Computed values

formula  symmetry  system  theory  remark  result
Nb5Pd2(100)  I4/mmm  6.6 Å thick film  HSE06  -  workfunction 3.68 eV
Au3Cu(100)  I4/mmm  9.9 Å thick film  HSE12s  doubtful: it includes the strain energy of another functional's geometry  surface energy 1.02 J/m²
MnFe4(001)  Fmmm  9.9 Å thick film  rMS-RPBEl  doubtful: it includes the strain energy of another functional's geometry  surface energy 2.56 J/m²
BaPtP2  P2/m  Pd replacing Pt, on 1 of 8 sublattice sites  r2SCAN  -  near-Fermi-level density of states (DOS, window half-width ≈ 0.4 eV) 0.117 states/eV per atom
Ca2SnGeTe4  P2/m  Ga replacing Sn, on 1 of 4 sublattice sites  r2SCAN  -  substitution energy E_sub 0.61 eV
CdMg2O3  Cmc21  -  CAM-B3LYP  -  calculated bandgap energy 6.23 eV
Ba4P2O(110)  Cmce  16.2 Å thick film  HISS+SOC  -  valence band maximum below the vacuum level 2.89 eV
Mg2ZnV2O8  C2/m  -  PET-OMAD-S+D3(BJ) (machine-learned potential)  -  mean atomic volume 10.7 Å3/atom
LaIn2Sn  P4/mmm  Ba replacing La, on 1 of 8 sublattice sites  r²SCAN+SOC  -  near-Fermi-level density of states (DOS, window half-width ≈ 0.4 eV) 0.483 states/eV per atom
ordered V3W0.5Mo0.5  Amm2  neutral missing vanadium atom (site 2 of 4), 32-atom supercell, referenced to the pure elements  r2SCAN  -  ΔEf 3.33 eV
ZrRhAs(110)  F-43m  8.5 Å thick film  HLE17  -  electron affinity χ 4.15 eV
Al3N2P  Cmc2_1  -  TM  -  mean atomic volume 12.9 Å3/atom
RbMgCrBr6  P312  (11-20) surface, 13.3 Å film  r²SCAN+rVV10  -  maximum site-projected spin moment 2.960 Bohr magnetons
ordered AlP0.4Sb0.6(100)  I-4m2  4.2 Å thick film  mBEEF  doubtful: it includes the strain energy of another functional's geometry  surface energy 0.57 J/m²
TiPtNiZn(100)  I-4m2  7.6 Å thick film  rMS-RPBEl  -  workfunction 4.33 eV
Pd4AuIn  C2/m  (100) surface, 8.4 Å film  HISS  doubtful  workfunction 4.71 eV